Simulation summary

Pb₂SnSe₂Te(100) surface (Immm, no. 71), film 4.3 angstroms in thickness | WC | electron affinity 3.43 eV
SnSi₃C₄ (P-43m, no. 215), neutral vacancy on the C sublattice (V(C)), supercell size: 32 atoms, reference: pure elements | MACE-MPA-0 (machine-learned potential) | defect formation energy 1.57 eV
rock-salt TaC (Fm-3m), (110) surface, 7.9 Å film | DFT-PBE | work function 4.03 eV; vs observed: TaC (Fm-3m): work function 3.8 eV
Ru₂NbTi (P4/mmm, no. 123) | PET-OMat-S (machine-learned potential) | shear modulus (Hill average) 81.18 GPa | Young's modulus (Hill average) 216.5 GPa | elastic constant C11 342.2 GPa | elastic constant C12 135.2 GPa | elastic constant C13 173.7 GPa | elastic constant C33 302.6 GPa